Calculated properties

When a Zn atom (with a share of the trapped electrons; neighbours O at 1.99, 2.00 and 2.04 Å; nearest metal Zn at 2.35 Å; 2.98 Å from the defect) at an O vacancy holding one H (charge -1; as H on metal; the missing O was bonded to 1 In, 2 Ga and 1 Zn; nearest metals Ga at 1.9 Å, Ga at 2.2 Å, In at 2.3 Å, Ga at 2.9 Å and Zn at 3.0 Å) in amorphous InGaZnO4 of low density (4.75 g/cm³) is calculated with r²SCAN (remark: such values missed their lab check; a learned potential made the glass; metals trap two of the electrons, and in HSE06 such forms are almost never as stable as charge +1), the C_Q (e²qQ/h) of ⁶⁷Zn is 13.7 MHz and the electric field gradient asymmetry parameter is 0.84.

We ran r²SCAN on a Zn atom (neighbours O at 1.89, 1.95, 1.95 and 2.11 Å; nearest metal Zn at 2.81 Å; 2.24 Å from the defect) at an O vacancy (charge +2; the missing O was bonded to 1 Ga and 3 Zn; nearest metals Ga at 2.1 Å, Zn at 2.2 Å, Zn at 2.2 Å, Zn at 2.2 Å and Ga at 3.0 Å) in a-Ga-Zn-O (cation ratio Ga:Zn = 1:1) (remark: such values missed their lab check; a learned potential made the glass; includes a lasting rearrangement of the glass) and found that its C_Q (e²qQ/h) of ⁶⁷Zn is 28.3 MHz and its electric field gradient asymmetry parameter is 0.45.

When a Zn atom (neighbours O at 1.93, 1.95, 1.97 and 2.16 Å; nearest metal Zn at 2.98 Å; 2.23 Å from the defect) at interstitial H (charge +1; as a hydroxyl; nearest metals Zn at 2.2 Å, Zn at 2.3 Å, In at 2.7 Å, In at 2.8 Å and Zn at 2.9 Å) in a-In-Zn-O (cation ratio In:Zn = 1:3) is calculated with HSE06 on r2SCAN geometries (remark: such values missed their lab check; a learned potential made the glass), the C_Q (e²qQ/h) of ⁶⁷Zn is 24.7 MHz and the electric field gradient asymmetry parameter is 0.55.

We ran HSE06 on r2SCAN geometries on a Zn atom (bonded to 4 O; 3.96 Å from the defect) at an O vacancy (charge 0; the missing O was bonded to 2 In, 1 Ga and 1 Zn; nearest metals Ga at 1.5 Å, In at 1.9 Å, Zn at 2.0 Å, In at 2.6 Å and Ga at 3.0 Å) in amorphous In-Ga-Zn oxide (In:Ga:Zn = 3:1:2) (remark: such values missed their lab check; a learned potential made the glass) and found that its C_Q (e²qQ/h) of ⁶⁷Zn is 13.4 MHz.

We ran r2SCAN with semicore states on a Zn atom (bonded to 4 O at 1.91 to 2.31 Å) in amorphous 1:1:2 indium-gallium-zinc oxide (defect-free, quenched sample 5) (remark: such values missed their lab check; a learned potential made the glass) and found that its C_Q (e²qQ/h) of ⁶⁷Zn is 37.3 MHz.

When a Zn atom (bonded to 5 O at 1.90 to 2.40 Å) in a-Ga-Zn-O (cation ratio Ga:Zn = 1:2) (defect-free, quenched sample 1) is calculated with r2SCAN with semicore states (remark: such values missed their lab check; a learned potential made the glass), the C_Q (e²qQ/h) of ⁶⁷Zn is -23.0 MHz.

We ran r²SCAN on a Zn atom (bonded to 4 O; 2.61 Å from the defect) at interstitial H (charge -1; as H on metal; nearest metals Zn at 1.7 Å, Zn at 1.9 Å, Zn at 2.3 Å, Zn at 2.6 Å and Zn at 3.1 Å) in a-In-Zn-O (cation ratio In:Zn = 1:5) (remark: such values missed their lab check; a learned potential made the glass; usually not the lowest form at this charge) and found that its C_Q (e²qQ/h) of ⁶⁷Zn is -25.1 MHz and its electric field gradient asymmetry parameter is 0.37.

When a Zn atom (bonded to 4 O; 2.55 Å from the defect) at an O vacancy holding one H (charge -1; as H on metal; the missing O was bonded to 1 In, 1 Ga and 2 Zn; nearest metals In at 1.4 Å, In at 2.1 Å, In at 2.1 Å, Zn at 3.0 Å and Ga at 3.4 Å) in amorphous In-Ga-Zn oxide (In:Ga:Zn = 4:2:3) is calculated with LAK on r2SCAN geometries (remark: such values missed their lab check; a learned potential made the glass; metals trap two of the electrons, and in HSE06 such forms are almost never as stable as charge +1), the C_Q (e²qQ/h) of ⁶⁷Zn is 46.8 MHz.

When a Zn atom (bonded to 4 O at 1.94 to 2.00 Å) in amorphous 5:1:6 indium-gallium-zinc oxide (defect-free, quenched sample 1) is calculated with r²SCAN (remark: such values missed their lab check; a learned potential made the glass; the sign means little, as η is near 1), the C_Q (e²qQ/h) of ⁶⁷Zn is -17.4 MHz and the electric field gradient asymmetry parameter is 0.91.

When a Zn atom (bonded to 5 O at 1.88 to 2.27 Å) in amorphous 2:1:1 indium-gallium-zinc oxide (defect-free, quenched sample 5) is calculated with LAK on r2SCAN geometries (remark: such values missed their lab check; a learned potential made the glass), the C_Q (e²qQ/h) of ⁶⁷Zn is -25.4 MHz.

When a Zn atom (neighbours O at 1.82 and 1.92 Å; H at 1.58 Å; nearest metal Zn at 2.78 Å; 1.58 Å from the defect) at interstitial H (charge -1; as H on metal; nearest metals Zn at 1.6 Å, Zn at 1.7 Å, Zn at 2.4 Å, Zn at 2.8 Å and Ga at 3.5 Å) in a-Ga-Zn-O (cation ratio Ga:Zn = 2:1) is calculated with HSE06 on r2SCAN geometries (remark: such values missed their lab check; a learned potential made the glass; usually not the lowest form at this charge; includes a lasting rearrangement of the glass), the C_Q (e²qQ/h) of ⁶⁷Zn is 57.8 MHz and the electric field gradient asymmetry parameter is 0.46.

When a Zn atom (bonded to 4 O; 3.64 Å from the defect) at an O vacancy holding one H (charge -1; as H on metal; the missing O was bonded to 1 Ga and 2 Zn; nearest metals Zn at 1.6 Å, Zn at 1.7 Å, Zn at 2.1 Å, Zn at 2.2 Å and Zn at 3.3 Å) in amorphous 1:1:4 indium-gallium-zinc oxide is calculated with HSE06 on r2SCAN geometries (remark: such values missed their lab check; a learned potential made the glass; it may ionize in a larger cell; metals trap two of the electrons, and in HSE06 such forms are almost never as stable as charge +1; includes a lasting rearrangement of the glass), the C_Q (e²qQ/h) of ⁶⁷Zn is 20.3 MHz.

When a Zn atom (bonded to 4 O; 3.97 Å from the defect) at an O vacancy holding one H (charge +1; as H on metal; the missing O was bonded to 4 Zn; nearest metals Zn at 1.7 Å, Zn at 2.1 Å, Zn at 2.7 Å, Zn at 2.7 Å and Ga at 3.2 Å) in a-Ga-Zn-O (cation ratio Ga:Zn = 1:5) is calculated with r²SCAN (remark: such values missed their lab check; a learned potential made the glass), the C_Q (e²qQ/h) of ⁶⁷Zn is -27.9 MHz and the electric field gradient asymmetry parameter is 0.59.

We ran LAK on r2SCAN geometries on a Zn atom (bonded to 4 O; 2.45 Å from the defect) at an O vacancy (charge 0; the missing O was bonded to 1 In and 3 Zn; nearest metals In at 1.5 Å, Zn at 1.7 Å, Zn at 2.4 Å, Zn at 2.4 Å and In at 3.4 Å) in a-In-Zn-O (cation ratio In:Zn = 1:1) (remark: such values missed their lab check; a learned potential made the glass) and found that its C_Q (e²qQ/h) of ⁶⁷Zn is 29.6 MHz.

We ran LAK on r2SCAN geometries on a Zn atom (bonded to 4 O; 3.56 Å from the defect) at an O vacancy (charge +2; the missing O was bonded to 1 Ga and 2 Zn; nearest metals Zn at 1.9 Å, Ga at 2.4 Å, Zn at 2.5 Å, Ga at 2.8 Å and Zn at 3.6 Å) in amorphous 1:3:6 indium-gallium-zinc oxide (remark: such values missed their lab check; a learned potential made the glass) and found that its C_Q (e²qQ/h) of ⁶⁷Zn is 28.4 MHz.

We ran LAK on r2SCAN geometries on a Zn atom (bonded to 4 O; 3.50 Å from the defect) at interstitial H (charge -1; as H on metal; nearest metals Zn at 1.7 Å, In at 2.0 Å, Zn at 3.0 Å, In at 3.0 Å and Zn at 3.5 Å) in amorphous 2:1:3 indium-gallium-zinc oxide (remark: such values missed their lab check; a learned potential made the glass; usually not the lowest form at this charge) and found that its C_Q (e²qQ/h) of ⁶⁷Zn is -25.6 MHz.

We ran LAK on r2SCAN geometries on a Zn atom (bonded to 4 O; 3.71 Å from the defect) at interstitial H (charge -1; as a hydroxyl; nearest metals Ga at 2.5 Å, Ga at 2.6 Å, Ga at 2.9 Å, Ga at 3.0 Å and Zn at 3.2 Å) in amorphous 1:2:1 indium-gallium-zinc oxide (remark: such values missed their lab check; a learned potential made the glass; metals trap two of the electrons, and in HSE06 such forms are almost never as stable as charge +1) and found that its C_Q (e²qQ/h) of ⁶⁷Zn is 16.6 MHz.

We ran r²SCAN on a Zn atom (bonded to 5 O; 3.31 Å from the defect) at an O vacancy (charge +2; the missing O was bonded to 1 In and 3 Ga; nearest metals Ga at 2.2 Å, In at 2.3 Å, Ga at 2.5 Å, Ga at 2.6 Å and Ga at 3.0 Å) in amorphous 1:3:2 indium-gallium-zinc oxide (remark: such values missed their lab check; a learned potential made the glass) and found that its C_Q (e²qQ/h) of ⁶⁷Zn is -18.3 MHz and its electric field gradient asymmetry parameter is 0.30.

We ran r²SCAN on a Zn atom (bonded to 4 O at 1.94 to 2.05 Å) in amorphous 2:1:2 indium-gallium-zinc oxide (defect-free, quenched sample 4) (remark: such values missed their lab check; a learned potential made the glass) and found that its C_Q (e²qQ/h) of ⁶⁷Zn is 14.3 MHz and its electric field gradient asymmetry parameter is 0.79.

When a Zn atom (bonded to 4 O; 3.40 Å from the defect) at an O vacancy (charge +2; the missing O was bonded to 1 Ga and 2 Zn; nearest metals Zn at 2.4 Å, Ga at 2.5 Å, Zn at 2.7 Å, Zn at 3.0 Å and Zn at 3.4 Å) in amorphous 5:1:3 indium-gallium-zinc oxide is calculated with HSE06 on r2SCAN geometries (remark: such values missed their lab check; a learned potential made the glass; includes a lasting rearrangement of the glass), the C_Q (e²qQ/h) of ⁶⁷Zn is -17.1 MHz.

We ran r2SCAN with semicore states on a Zn atom (bonded to 4 O at 1.92 to 2.06 Å) in amorphous In-Ga-Zn oxide (In:Ga:Zn = 2:2:1) (defect-free, quenched sample 7) (remark: such values missed their lab check; a learned potential made the glass) and found that its C_Q (e²qQ/h) of ⁶⁷Zn is 15.7 MHz.

We ran LAK on r2SCAN geometries on a Zn atom (neighbours O at 1.95, 1.99 and 2.03 Å; H at 1.63 Å; nearest metal Zn at 2.79 Å; 1.63 Å from the defect) at interstitial H (charge -1; as H on metal; nearest metals Zn at 1.6 Å, Zn at 1.7 Å, In at 2.6 Å, In at 2.7 Å and In at 3.5 Å) in amorphous 3:1:1 indium-gallium-zinc oxide (remark: such values missed their lab check; a learned potential made the glass; usually not the lowest form at this charge; includes a lasting rearrangement of the glass; the sign means little, as η is near 1) and found that its C_Q (e²qQ/h) of ⁶⁷Zn is 13.6 MHz and its electric field gradient asymmetry parameter is 0.89.